| Formula | Space group | Case | Method | Remark | Result |
|---|---|---|---|---|---|
| Ni3PdSiGe3 | Pm, #6 | ε_[100] = +3.6%, uniaxial | LDA | - | N(E) within ~0.2 eV of EF 0.321 states/eV per atom; longitudinal stress in uniaxial tension (+) or compression (−) 3.841 GPa |
| Sn3Th | Pm-3m, #221 | using the ThRh3 cell parameters | r2SCAN+SOC | doubtful | N(E) within ~0.2 eV of EF 0.575 states/eV per atom; average Fermi velocity 6.356 10⁵ m/s |
| CdLi3 | Fm-3m, #225 | - | LDA | - | N(E) within ~0.2 eV of EF 0.438 states/eV per atom; average Fermi velocity 7.791 10⁵ m/s; Voigt–Reuss–Hill shear modulus 10.49 GPa; E_Hill 28.00 GPa; elastic stiffness constant C11 31.95 GPa; elastic stiffness constant C12 26.40 GPa |
| Ir2La | Fd-3m, #227 | - | PBE | doubtful | N(E) within ~0.2 eV of EF 0.553 states/eV per atom |